Computed values

| formula | system | theory | remark | result |
|---|---|---|---|---|
| α-cristobalite SiO₂(101) surface with 4.9 single silanol groups per nm² | band of the Zn-O stretch of O bonded to Hf and Zn (one mode per cell) at the reacting site after the step Zn-O-H* + Hf(NMe2)4 → Zn-O-Hf(NMe2)3* + HNMe2 (earlier: ZnMe2 binds at O-H and loses Me as CH4, then H2O replaces the grafted group's Me with OH, releasing CH4), slab model with a cell area of 1.6 nm² | DFT-PBEsol | not checked against measurements; the product may have lower forms | infrared intensity I_⊥ (per cell, field perpendicular to the surface plane) 24 km/mol |
| cluster of 6 aluminum atoms on hydroxylated monoclinic HfO₂(-111) with terminal and bridging OH densities of 2.3 and 2.3 per nm² | not reacted with the substrate | rev-vdW-DF2 | the same calculation in r2SCAN+rVV10 missed its lab check; rests on an intact structure that is metastable against reacting with the surface; the flat form isn't level | energy of the heaped or upright form relative to the flat-lying form -0.48 eV |